Calculated properties

PtZrHfS6 [P3m1], biaxially strained by +1.5% in the (0001) plane by M08-SO => calculated band-gap energy 3.57 eV